First-principles data

We ran HISS on interstitial O near the interface of amorphous Al2O3 on amorphous In3GaZn2O8 (2.4 Å into the amorphous In3GaZn2O8 from interface 1, bonded to 2 Ga + 1 O at charge +2, bonded to 2 Ga + 1 Zn at charge -2) (remark: one site in one model; a metastable level in HSE06; not converged with the cell's size; its depth differs with its charge; the same calculation in HSE06 missed its lab check) and found that its -1/-2 trap level above the valence band edge of amorphous In3GaZn2O8 is 1.29 eV.
We ran TASK on substitutional zinc (Zn_Hf) near the interface in an amorphous HfO2-on-In3GaZn2O8 stack, both layers amorphous (0.9 Å from interface 2 in a-HfO2, coordinated by 8 O) (remark: one site in one model; a metastable level in HSE06; the glass itself may hold the carrier; the same calculation in HSE06 missed its lab check) and found that its -1/-2 trap level above the valence band edge of amorphous In3GaZn2O8 is 0.45 eV.